PBEsol run on spinel nickel orthogermanate, Au atom occupying a Ni lattice site, 1 in every 8 substituted (remark: doubtful: the moment doesn't fit the electron count, so bands are partly filled on this k-mesh) finished: total spin moment per cell = 14.38 Bohr magnetons, highest spin moment of any atom = 1.565 Bohr magnetons
r2SCAN+SOC run on In1 S1 Se1 Zr1 [R3m, no. 160], (112̄0) surface plane, 7.2 Å thick film finished: E_surf = 0.58 J m⁻²
TPSS run on MnAl6 [Cmcm], Cd substituting for Mn, 1 in 6 (remark: doubtful: it includes the strain energy of another functional's geometry) finished: substitution energy E_sub = 3.18 eV
HSE06 run on Co1 Ga1 Ni1 Sc1 [F4̄3m, no. 216], Mn atom occupying a Sc lattice site, 1 in every 8 substituted finished: density of states within about 0.4 eV of the Fermi energy = 0.305 states/eV per atom, spin polarisation in the vicinity of the Fermi level = 24.27 %, total spin moment per cell = 13.28 Bohr magnetons, highest spin moment of any atom = 3.979 Bohr magnetons
r2SCAN run on Ca1 In1 Ni5 [C2/m, no. 12], Au atom occupying a Ni lattice site (6-fold site), 1 in every 30 substituted finished: density of states within about 0.4 eV of the Fermi energy = 0.834 states/eV per atom, spin polarisation in the vicinity of the Fermi level = -36.61 %, total spin moment per cell = 7.977 Bohr magnetons, highest spin moment of any atom = 0.479 Bohr magnetons
r2SCAN+D3(BJ)-ATM run on C1 Nb1 Sn1 V1 [P6̄m2, no. 187], (112̄0) surface plane, 7.9 Å thick film finished: E_surf = 2.26 J m⁻²
PBEsol run on Ag1 Al2 Cu4 [I4/mmm, no. 139] finished: density of states within about 0.2 eV of the Fermi energy = 0.261 states/eV per atom, Hill shear modulus = 46.12 GPa, Hill-averaged Young's modulus = 124.8 GPa, C11 = 155.0 GPa, C12 = 134.1 GPa, C13 = 129.8 GPa
PET-OMat-S (machine-learned potential) run on Zr2N2Se [P63/mmc] finished: average volume per atom = 15.4 Å³ per atom
r2SCAN run on Ni6 Sc2 Si1 [P3̄m1, no. 164], (0001) surface plane, 15.9 Å thick film finished: average distance from each atom to its closest neighbor = 2.348 Å, film thickness measured between the outermost atomic centers = 13.96 Å, min. internuclear distance = 2.243 Å
PBEsol run on Ge1 Pd2 [P31m, no. 157], Bi atom occupying a Ge lattice site (site 1 of 2), 1 in every 9 substituted (remark: doubtful: it relaxed to a cell whose proportions differ from the given one's by over 8%) finished: substitution energy E_sub = 1.91 eV
PBEsol run on Nb2Ni [I4/mcm], Zr substituting for Nb, 1 in 16 finished: density of states within about 0.4 eV of the Fermi energy = 1.058 states/eV per atom
PBEsol run on AgSbS2 [Pnma], P substituting for Sb, 1 in 8 finished: substitution energy E_sub = 0.44 eV
r2SCAN run on La3 Mn2 N5 [Immm, no. 71], (100) surface plane, 7.2 Å thick film (remark: not the ground state; doubtful) finished: E_surf = 1.33 J m⁻²
HSE06 run on CaWO₄ (calcium wolframate) [I4₁/a, no. 88], Mg atom occupying a Ca lattice site, 10% Mg doping finished: cell length a = 5.245 Å, c-axis length = 11.29 Å, average distance from the dopant site to its 8 nearest neighbors = 2.374 Å, lattice volume change on a per-atom basis = -1.600 %
HISS run on Bi1 Os1 Se1 [P2₁/c, no. 14], (010) surface plane, 12.8 Å thick film finished: calculated minimum direct energy gap = 0.974 eV
LDA run on XA-type Fe₂CoSi, (110) surface plane, 7.8 Å thick film (remark: doubtful) finished: density of states within about 0.2 eV of the Fermi energy = 0.800 states/eV per atom, spin polarisation in the vicinity of the Fermi level = -24.48 %